formula & symmetry & case & measured & theory & result \\
\hline
NbWCl6F2 & Imm2 & - & - & r2SCAN+rVV10 & calculated density 3.73 g/cc; formation energy with respect to competing phases 133 meV/atom; cohesive energy per atom 4.15 eV per atom \\
ilmenite O$_3$SnTi & - & - & - & optB86b-vdW & V/N 15.4 Å³ per atom \\
NiSiZr & F$\bar{4}$3m & temperature: 300 & - & Boltzmann equation in PET-OMat, on a structure that the potential relaxed and DFT didn't & MLIP-BTE ⟨κ$_{lat}$⟩ at 300 K 23.62 W/(m·K); highest principal lattice thermal conductivity at 300 K from the Peierls–Boltzmann equation with a machine-learned force field 23.62 W/(m·K); lowest directional lattice thermal conductivity at 300 K from the Boltzmann transport equation with a machine-learning interatomic potential 23.62 W/(m·K); lattice thermal conductivity anisotropy ratio κ$_{max}$/κ$_{min}$ at 300 K (BTE, machine-learned potential) 1.00; mean phonon thermal conductivity κ$_{ph}$ at 300 K for isotopically pure material (Boltzmann transport, machine-learned force field) 25.35 W/(m·K); mean frequency-normalised phonon linewidth at 300 K from MLIP-based Boltzmann transport 0.5 % \\
NaAuS2 & Amm2 & - & - & r2SCAN meta-GGA & net magnetic moment μ 0.00 Bohr magnetons per atom \\
CaF$_3$Li & Pm$\bar{3}$m & - & - & DFT (PBEsol) & calculated density 3.42 g/cc \\
ClInS & R$\bar{3}$m & - & - & rev-vdW-DF2 & calculated density 4.07 g/cc \\
Br$_2$CdSb$_2$ & P$\bar{3}$m1 & - & - & rev-vdW-DF2 & V/N 32.2 Å³ per atom \\
AsLiScSi & P4/nmm & - & - & r2SCAN meta-GGA & calculated density 3.78 g/cc; formation energy with respect to competing phases 162 meV/atom; cohesive energy per atom 4.07 eV per atom; electronic density of states at the Fermi level N(E$_F$) 0.30 per eV per atom \\
Ge$_2$I$_4$Te$_3$ & P$\bar{3}$m1 & - & - & r2SCAN+D4 & electron DOS mass 0.25 m0; minimum energy separation to the next conduction band for states near the CBM 0.28 eV; minimum directional electron effective mass 0.12 m0; CB to CB+1 separation ΔE at the CBM k-point 0.41 eV; hole density-of-states effective mass 3.18 m0; minimum splitting between the top two valence bands near the VBM 0.01 eV \\
CaMg$_2$Pt & Cmcm & - & - & r2SCAN meta-GGA & V/N 22.7 Å³ per atom \\
CaRbSb & P4/nmm & - & - & r2SCAN meta-GGA & average electron effective mass 0.58 m0 \\
Fe2TiSi & P4/mmm & - & - & r2SCAN meta-GGA & calculated density 6.90 g/cc; cohesive energy per atom 5.08 eV per atom; electronic density of states at the Fermi level N(E$_F$) 0.056 per eV per atom \\
B$_6$RhY$_2$ & Pmma & - & - & DFT (PBEsol) & full-QHA α$_V$/3 at 300 K (PBEsol) 7.3 ×10⁻⁶ K⁻¹; PBEsol thermal expansion mode cancellation ratio −α$_{neg}$/α$_{pos}$ at 300 K 0.0 % \\
CdLi$_3$O & R3m & - & - & r2SCAN meta-GGA & net magnetic moment μ 0.00 Bohr magnetons per atom \\
Pd$_3$Pt$_3$Ti$_2$ & P6$_3$/mmc & - & - & DFT (PBEsol) & V/N 14.6 Å³ per atom \\
F$_2$OZn$_2$ & C2/c & - & - & rev-vdW-DF2 & calculated density 5.15 g/cc; formation energy with respect to competing phases 72 meV/atom \\
Al$_5$GaPd$_4$ & P$\bar{3}$m1 & - & - & r2SCAN meta-GGA & spectral width of the hyperbolic region 0.00 eV; C* 11; CIELAB L* 78; a* value 1; CIE 1976 colour parameter b* 10; minimum ħω_p over polarizations 4.42 eV \\
RbReO4 & I41/a & - & density = 4.99 g/cm³ (H0_4) & r2SCAN meta-GGA & calculated density 4.95 g/cc; formation energy with respect to competing phases -184 meV/atom; cohesive energy per atom 5.33 eV per atom \\
BiLi$_2$Sb & Fm$\bar{3}$m & - & - & r2SCAN meta-GGA & net magnetic moment μ 0.00 Bohr magnetons per atom \\
AsBeK & P6$_3$/mmc & - & - & r2SCAN meta-GGA & calculated density 3.01 g/cc; cohesive energy per atom 3.04 eV per atom \\
BiCoTh & F$\bar{4}$3m & temperature: 300 & - & Boltzmann equation in PET-MAD, on a structure that the potential relaxed and DFT didn't & coherence fraction κ$_C$/κ$_L$ at 300 K (MLIP, BTE) 4 %; relative contribution of four-phonon processes to the scattering of heat-carrying modes at 300 K, from the Boltzmann transport equation with a machine-learned potential 13 %; Λ at κ$_{cum}$/κ$_L$ = 0.5 (MLP-based phonon BTE, 300 K) 14.5 nm \\
Ba$_4$Ge$_{20}$Mg$_3$ & Pm$\bar{3}$n & - & - & r2SCAN meta-GGA & V/N 24.4 Å³ per atom \\
LiAlSi2O6 & C2/c & - & - & at 0 K, the Pockels tensor & maximum clamped Pockels coefficient r^S 0.00 pm/V; max. n³r^S/ε (ε parallel to the field) 0.00 pm/V; constant-strain EO figure of merit n³r in the most favorable direction 0.0 pm/V \\
GeRuSbY & Immm & - & - & r2SCAN meta-GGA & V/N 20.9 Å³ per atom \\
AlCsSe$_2$ & C2/c & - & - & HSE06 hybrid DFT & calculated lowest direct bandgap 3.79 eV \\
Tl8V2O9 & P-3 & - & - & r2SCAN+rVV10 & net magnetic moment μ 0.00 Bohr magnetons per atom \\
fluorite-type LaH2 & Fm-3m & - & density = 5.14 g/cm³ (fcc) & r2SCAN+rVV10 & calculated density 5.20 g/cc; formation energy with respect to competing phases -16 meV/atom; cohesive energy per atom 3.72 eV per atom; electronic density of states at the Fermi level N(E$_F$) 0.30 per eV per atom \\
CMgN$_2$ & P6$_3$/mmc & - & - & HSE06 hybrid DFT & calculated energy gap 4.97 eV \\
Ca$_2$InPd & Fm$\bar{3}$m & - & - & DFT (PBE) & formation energy from the elements -0.49 eV per atom \\
Cs$_2$K$_2$O$_4$Ti & I$\bar{4}$2m & - & - & HSE06 hybrid DFT & calculated energy gap 4.27 eV \\
AsFeTa & F$\bar{4}$3m & - & - & r2SCAN meta-GGA & calculated energy gap 1.16 eV \\
P$_2$SiW$_3$ & Amm2 & - & - & r2SCAN meta-GGA & net magnetic moment μ 0.00 Bohr magnetons per atom \\